Formula & System & Method & Remark & ΔBE(O 1s) relative to the O mean in the defect-free film [eV] \\
\hline
amorphous mixed oxide of indium, gallium and zinc in the atomic proportions 1:3:6 & O atom (neighbours Ga at 1.83 Å (which has 4 O), Zn at 1.93 Å (4 O), Zn at 1.98 Å (4 O); 2.61 Å from the defect) at interstitial H (charge -1; as H on metal; nearest metals Ga at 1.6 Å, Ga at 2.0 Å, Ga at 2.9 Å, In at 3.0 Å and Zn at 3.3 Å) & HSE06 ΔSCF on r2SCAN geometries & not checked against measurements; a learned potential made the glass; usually not the lowest form at this charge; without the cell's charged background, about 0.2 eV higher per unit of positive charge & -0.48 \\